BaSrCl4 [R-3m] was studied in PBEsol, where its energy of formation equals -2.59 eV per atom.
Within MACE-MPA-0 (machine-learned potential), GaNi2Mg [P4/mmm] is found to have an energy of formation of -0.32 eV per atom.